Computed values

Within one-shot HSE06 on r²SCAN+rVV10 orbitals and geometries, an unsupported (001) nanosheet comprising 6 cationic layers of m-ZrO2 (P21/c) (2×1 cell, bare, doped with 1 Y for Zr and 1 interstitial H per 54 Å² cell, dopants in the outermost cation layer) (remark: not checked against measurements) is found to have a solution energy, taking up bixbyite Y2O3 and H2O and giving off monoclinic ZrO2 of -1.331 eV per Y. Within one-shot HSE06 on r²SCAN+rVV10 orbitals and geometries, a free-standing (001) film of 6 cation layers cut from antipolar orthorhombic (Pbca) HfO2 (indexed on a 10.0 × 5.2 × 5.0 Å cell, bare, doped with 2 Y for Hf and 1 O vacancy per 52 Å² cell, dopants in the middle layers) (remark: not checked against measurements; includes a rearrangement of a face) is found to have an E_sol vs. Y2O3 (bixbyite, consumed) and HfO2 (monoclinic, released) of 0.319 eV per Y. Within r²SCAN+rVV10, a free-standing (010) slab of polar orthorhombic (Pca21) Hf0.5Zr0.5O2 with 6 cation layers (polar axis c, Hf and Zr in alternate planes, 2×1 cell, bare, doped with 2 Y for Hf and 1 O vacancy per 53 Å² cell, dopants in the second cation layer) (remark: not checked against measurements; includes a move of the O vacancy to the surface) is found to have an E_sol vs. Y2O3 (bixbyite, consumed) and HfO2 (monoclinic, released) of -0.035 eV per Y and a change in vacuum-level offset upon doping (face nearer the dopants minus far face) of -0.90 eV.